{"formula": "SrIn", "sg": "R-3m", "case": "started as CuPt type", "xc": "HSE", "volume [Å³/atom]": 37.0}
{"formula": "wurtzite beryllium oxide", "sg": "#186", "case": "-1.2% axial strain in the [1-100] direction", "xc": "PET-OMat-S (machine-learned potential)", "energy relative to the unstrained cell [meV/atom]": 1.178, "uniaxial stress, positive in tension [GPa]": -4.418}
{"formula": "HfCoSi", "sg": "#62", "case": "under +1.8% shear between [001] and [100]", "xc": "PBEsol+DMFT", "largest lasting moment of a d shell in the paramagnet [μB]": 0.167, "largest instantaneous moment of a d shell [μB]": 1.404, "mass enhancement of the quasiparticles": 1.210}
{"formula": "C6H14N8NiO2", "sg": "#14", "case": "pressure: 4 GPa", "xc": "SCAN", "mean electron effective mass [m_e]": 1.66}